BaMgMoO5 (C2/m, monoclinic) by r2SCAN meta-GGA => ΔEf -2.7 eV atom⁻¹
hafnium oxide (P-31m, trigonal) by r²SCAN+U => ΔEf -3.8 eV atom⁻¹ [experiment: HfO2 (monoclinic, P21/c): formation enthalpy -1144.7 kJ/mol (298 K)]
YAl3S6 (P-31m, trigonal) by r²SCAN+rVV10 => ΔEf -1.5 eV atom⁻¹
Co2GaAs (P-6m2, hexagonal) by r2SCAN meta-GGA => ΔEf 0.0 eV atom⁻¹
Pr2RuO5 (P4/n, tetragonal) by r2SCAN meta-GGA => ΔEf -2.7 eV atom⁻¹
NiSi2S5 (Pnma, orthorhombic) by r²SCAN+rVV10 => ΔEf -0.5 eV atom⁻¹
AuTaO4 (P2_1/c, monoclinic) by r2SCAN meta-GGA => ΔEf -1.8 eV atom⁻¹
Y3WN5 (Pnma) by r2SCAN meta-GGA => ΔEf -1.5 eV atom⁻¹
Ni3MoO6 (C2, monoclinic) by r²SCAN+U => ΔEf -1.4 eV atom⁻¹
SrPtAs2O5 (Pnma, orthorhombic) by r2SCAN meta-GGA => ΔEf -1.7 eV atom⁻¹
Ga3P4 (Cmc2_1, orthorhombic) by r²SCAN+rVV10 => ΔEf -0.4 eV atom⁻¹
Cr2MnGe (Pmmn, orthorhombic) by r2SCAN meta-GGA => ΔEf -0.1 eV atom⁻¹
NiCoMnMo4B7N7SeS7Br3Cl3 (P-3) by r²SCAN+rVV10 => ΔEf -1.1 eV atom⁻¹
WMo2B2 (Cmmm) by r2SCAN meta-GGA => ΔEf -0.4 eV atom⁻¹
CrMn (Pm-3m, cubic) by r2SCAN meta-GGA => ΔEf 0.0 eV atom⁻¹
Sr2Y2CP2 (Cc, monoclinic) by r2SCAN meta-GGA => ΔEf -0.9 eV atom⁻¹